DFT (PBEsol) predicts that MoCo$_3$Si$_5$ [P3m1] has a density of states within about 0.2 eV of the Fermi level of 0.233 states/eV per atom, a shear modulus (Hill average) of 89.65 GPa, a Young's modulus (Hill average) of 234.2 GPa, an elastic constant C11 of 329.1 GPa, an elastic constant C12 of 144.9 GPa and an elastic constant C13 of 133.1 GPa.